DFT results

crystal & symmetry & system & method & result \\
\hline
La$_{2}$Rh$_{3}$CuGa$_{4}$ & P$\bar{4}$m2 & - & PET-MAD-S 1.6 (machine-learned potential) & shear modulus (VRH average) 17.68 GPa; VRH-averaged elastic modulus E 50.10 GPa; C11 135.2 GPa; C12 63.35 GPa; C13 94.09 GPa; C33 144.5 GPa \\
Sc$_{3}$Ni$_{8}$In & R3m & $\mathrm{Mg_{In}}$ defect, 1 of 4 replaced & HSE06 & density of states within about 0.4 eV of the Fermi energy 0.541 states/eV per atom \\
Fe$_{2}$Pd$_{2}$Ni$_{5}$ & C2/m & - & PBEsol & density of states within about 0.4 eV of the Fermi energy 0.964 states/eV per atom; spin polarization near the Fermi level -53.29 %; shear modulus (VRH average) 87.72 GPa; VRH-averaged elastic modulus E 231.1 GPa; ω$_{max}$(Γ) of the simulation cell 272.6 cm⁻¹; largest on-site spin moment 2.888 μ_B \\
Tl2CdGeS4 & I-42m & (100) surface, 3.8 Å film & PBEsol & surface energy per unit area 0.25 J/m^2 \\
Ta$_{7}$Ir & Pm$\bar{3}$ & - & vdW-DF3-opt1 & density of states within about 0.4 eV of the Fermi energy 0.900 states/eV per atom \\
RaSr$_{2}$S$_{3}$(11$\bar{2}$0) surface & P$\bar{3}$m1 & film thickness 8.7 Å & HSE06 & calculated lowest direct band-gap energy E$_{dir}$ 2.979 eV \\
Mg$_{3}$CdZn$_{4}$O$_{8}$ & C2 & $\mathrm{Ni_{Zn}}$ defect (site 1 of 3), 1 of 8 replaced & PBEsol+SOC & total spin moment m$_{s}$ of the cell 2.005 μ_B; largest on-site spin moment 1.537 μ_B; magnitude of the largest atomic orbital magnetic moment 0.240 μ_B \\
Ba$_{2}$GaSe & Cmcm & - & vdW-DF-cx & density of states within about 0.2 eV of the Fermi energy 0.641 states/eV per atom \\
NaCl-type lutetium monosulfide & - & - & LDA & density of states within about 0.4 eV of the Fermi energy 0.390 states/eV per atom \\
VSnS$_{4}$(110) surface & Imma & film thickness 7.4 Å & r2SCAN+rVV10 & work function 5.84 eV \\
strontium hafnium oxide (SrHfO$_{3}$) & R$\bar{3}$ & $\mathrm{V_{Sr}}^{0}$ defect, 30-site supercell & vdW-DF2 & total spin moment m$_{s}$ of the cell 2 μ_B; largest on-site spin moment 0.240 μ_B \\
aluminium nitride (AlN) & - & $\mathrm{Pd_{Al}}$ defect, 1 of 36 replaced & r2SCAN & a-axis length 3.115 Å; c 4.999 Å; average distance from the impurity site to the 4 nearest atoms 2.093 Å; atomic volume change ΔΩ/Ω$_{0}$ 0.972 % \\
Ca$_{2}$Pd$_{3}$Ga & R$\bar{3}$m & - & PBEsol & ΔE$_{f}$ -0.79 eV per atom \\
MgTi$_{5}$N$_{6}$ & C2/m & $\mathrm{Zr_{Ti}}$ defect (site 3 of 3), 1 of 15 replaced & r2SCAN & density of states within about 0.4 eV of the Fermi energy 0.307 states/eV per atom \\
PtAg2 & P2/m & (100) surface, 20.8 Å film & PET-MAD-S 1.6 (machine-learned potential) & surface energy per unit area 1.08 J/m^2 \\
LaRhPdGa$_{2}$ & I$\bar{4}$m2 & $\mathrm{Au_{Pd}}$ defect, 1 of 5 replaced & PBEsol & ΔE$_{sub}$ 0.61 eV \\